Compound & Symmetry & Theory & Enthalpy of mixing ΔH$_{mix}$ with respect to pure Fm$\bar{3}$m cadmium and Fm$\bar{3}$m silver [meV per atom] \\
\hline
intermetallic CdAg$_3$ & Pm$\bar{3}$m, cubic & PET-OMat-S (machine-learned potential) & -60.29 \\